Computed values

HSE gives the (11-20) Al2Ga2N3P surface in R3m (8.2 Å thick film) (remark: doubtful: it includes the strain energy of another functional's geometry) a surface energy of 0.88 J/m2.
HSE12 gives the (100) InAgTi surface in C2/m (21.4 Å thick film) (remark: doubtful: it includes the strain energy of another functional's geometry) a surface energy of 1.07 J/m2.
GGA-PBEsol predicts that the (010) surface of RhNbO4 in P2/c (5.7 Å film) has a surface energy of 1.52 J/m2.
PET-OMAD-S (machine-learned potential) predicts that the (10-10) PbCuY surface in P63mc (3.9 Å thick film) has a surface energy of 1.23 J/m2.
HSE predicts that the (100) Ni3Ge surface in Pmmn (8.1 Å thick film) (remark: doubtful: it includes the strain energy of another functional's geometry) has a surface energy of 1.71 J/m2.
MACE-MPA-0 (machine-learned potential) predicts that the (100) Ir2TbSi2 surface in P4/nmm (6.1 Å thick film) has a surface energy of 1.60 J/m2.
r²SCAN gives the (100) ordered In0.8Al0.2As0.2Sb0.8 surface in Imm2 (9.0 Å thick film) a surface energy of 0.49 J/m2.
r²SCAN predicts that the (0001) surface of NbNi3 in R-3m (19.2 Å film) has a surface energy of 2.27 J/m2.
PET-OMat-S (machine-learned potential) predicts that the (10-11) Au2Pt3 surface in R-3m (9.7 Å thick film) has a surface energy of 1.37 J/m2.
GGA-PBEsol predicts that the (110) ordered PbSnS0.5Se1.5 surface in P4mm (6.0 Å thick film) has a surface energy of 0.16 J/m2.
LDA gives the (110) GaNi2Sc3 surface in P4/mmm (4.5 Å thick film) (remark: doubtful: it includes the strain energy of another functional's geometry) a surface energy of 1.45 J/m2.
r²SCAN-L predicts that the (010) ZnCd2SeTe2 surface in Cm (8.8 Å thick film) (remark: doubtful: it includes the strain energy of another functional's geometry) has a surface energy of 0.27 J/m2.
BEEF-vdW gives the (11-20) Co2TiP2 surface in P-3m1 (3.6 Å thick film) (remark: doubtful: it includes the strain energy of another functional's geometry) a surface energy of 1.80 J/m2.
r²SCAN predicts that the (110) AuCaSr2 surface in Pnma (9.4 Å thick film) has a surface energy of 0.51 J/m2.
PET-MAD-S 1.6 (machine-learned potential) predicts that the (010) surface of α-RuP4 in P21/c (9.3 Å film) has a surface energy of 1.85 J/m2.
MACE-MPA-0 (machine-learned potential) predicts that the (11-20) AlZnAsSe surface in R3m (6.0 Å thick film) has a surface energy of 0.51 J/m2.
GGA-PBEsol gives the (001) Cu8AuNi2 surface in C2/m (16.5 Å thick film) a surface energy of 2.34 J/m2.
PET-OMat-S (machine-learned potential) gives the (11-20) AuNi2PtSc4 surface in R-3m (4.6 Å thick film) a surface energy of 1.06 J/m2.
r²SCAN+SOC gives the (110) AuPtScMg surface in F-43m (11.5 Å thick film) a surface energy of 1.21 J/m2.
HSE predicts that the (110) Ga2CuAuLa surface in P4/nmm (6.5 Å thick film) (remark: doubtful: it includes the strain energy of another functional's geometry) has a surface energy of 1.17 J/m2.
r²SCAN predicts that the (001) surface of MnCo4Ge6 in I-42m (4.3 Å film) (remark: doubtful: it includes the strain energy of another functional's geometry) has a surface energy of 1.58 J/m2.
AM05 predicts that the (010) Al2InAs3 surface in Cc (18.5 Å thick film) (remark: doubtful: it includes the strain energy of another functional's geometry) has a surface energy of 0.65 J/m2.
HSE gives the (11-20) surface of SrAlSiH in P3m1 (12.6 Å film) a surface energy of 0.97 J/m2.
HISS predicts that the (010) In3Se4 surface in C2/m (9.9 Å thick film) (remark: doubtful: it includes the strain energy of another functional's geometry) has a surface energy of 0.19 J/m2.
HSE12s predicts that the (11-20) surface of Ta4C2SbAs in P-6m2 (8.3 Å film) (remark: doubtful: it includes the strain energy of another functional's geometry) has a surface energy of 2.31 J/m2.
SevenNet-0+D3(BJ) (machine-learned potential) gives the (100) PtTiSr2O6 surface in I4/m (5.5 Å thick film) a surface energy of 1.20 J/m2.
HSE12s predicts that the (11-20) CoFe5 surface in P-3m1 (5.9 Å thick film) (remark: doubtful: it includes the strain energy of another functional's geometry) has a surface energy of 1.86 J/m2.
GGA-PBEsol predicts that the (10-10) Ti3Zr3SiAs2 surface in P-62m (12.0 Å thick film) has a surface energy of 2.10 J/m2.
SevenNet-l3i5 (machine-learned potential) predicts that the (100) CrInScF6 surface in C2 (11.6 Å thick film) has a surface energy of 0.31 J/m2.
r²SCAN gives the (110) W2TaHfSi2 surface in Fmm2 (8.7 Å thick film) a surface energy of 2.45 J/m2.
r²SCAN gives the (001) TiO2 surface in Pnma (13.6 Å thick film) a surface energy of 0.86 J/m2. In the lab, TiO2 (rutile, P42/mnm) shows a mean surface energy of 2.2 J/m² (surface enthalpy).
HISS gives the (100) surface of CaPd2Sb in Pnma (11.3 Å film) (remark: doubtful: it includes the strain energy of another functional's geometry) a surface energy of 1.10 J/m2.